First-principles data

At the r²SCAN level, an O atom (bonded to 3 In and 1 Zn; 3.35 Å from the defect) at interstitial H (charge +1; as a hydroxyl; nearest metals Zn at 2.4 Å, Zn at 2.5 Å, In at 2.7 Å, Ga at 3.5 Å and In at 3.6 Å) in amorphous InGaZnO4 of low density (5.24 g/cm³) (remark: not checked against measurements; a learned potential made the glass; without the cell's charged background, about 0.2 eV higher per unit of positive charge; with the core hole its sign may differ) shows an initial-state O 1s binding-energy shift (relative to its element's mean in the defect-free film) of -0.43 eV and an initial-state O 1s binding-energy shift (relative to the same atom without the defect) of 0.05 eV.